Calculated properties

With r²SCAN, we obtain for BiInO4 (space group P2/c) (at 300 K) a phonon frequency at 50% of cumulative κ_lat (grain size 100 nm) of 83 cm⁻¹ and a phonon frequency at 90% of cumulative κ_lat (grain size 100 nm) of 236 cm⁻¹.
With r2SCAN+U, we obtain for NdFeO3 (space group Pnma) (at 600 K) a phonon frequency at 50% of cumulative κ_lat (grain size 100 nm) of 70 cm⁻¹ and a phonon frequency at 90% of cumulative κ_lat (grain size 100 nm) of 323 cm⁻¹.